crystal	space group	functional	calculated band gap E_g [eV]
Ba₆MgPbO₂	Fm-3m	DFT-HSE06	0.0